Simulation summary

## SiI3OH adsorbed on Mo/Si-terminated tetragonal MoSi2(110)
detailed balance with unit sticking on RPBE//rev-vdW-DF2 results
remark: the same calculation in rev-vdW-DF2 missed its lab check on binding energies
log10 of the desorption rate constant in s⁻¹ at 200 °C: 4.7
log10 of the desorption rate constant in s⁻¹ at 300 °C: 6.9
log10 of the desorption rate constant in s⁻¹ at 400 °C: 8.5

## [CH3][N]1[SiH]2[N]([CH3])[C]12[CH3] adsorbed on Co(0001)
detailed balance with unit sticking on optB88-vdW//rev-vdW-DF2 results
remark: the same calculation in rev-vdW-DF2 missed its lab check on binding energies; some starts fell apart, so it may be short-lived
log10 of the desorption rate constant in s⁻¹ at 200 °C: -17.3
log10 of the desorption rate constant in s⁻¹ at 300 °C: -11.2
log10 of the desorption rate constant in s⁻¹ at 400 °C: -7.0

## Al(CH2CHCH2)I2 adsorbed on Al/Rh-terminated RhAl(110)
detailed balance with unit sticking on rev-vdW-DF2 results
remark: this method missed its lab check on binding energies; some starts fell apart, so it may be short-lived
log10 of the desorption rate constant in s⁻¹ at 200 °C: -17.7
log10 of the desorption rate constant in s⁻¹ at 300 °C: -11.3
log10 of the desorption rate constant in s⁻¹ at 400 °C: -6.9

## CH3N(CH3)CH2C(CH3)O adsorption on Ni-terminated δ-Ni2Si(100), axes ordered b < a < c
detailed balance with unit sticking on r2SCAN+rVV10//rev-vdW-DF2 results
remark: the same calculation in rev-vdW-DF2 missed its lab check on binding energies
log10 of the desorption rate constant in s⁻¹ at 200 °C: -4.2
log10 of the desorption rate constant in s⁻¹ at 300 °C: 0.0
log10 of the desorption rate constant in s⁻¹ at 400 °C: 2.9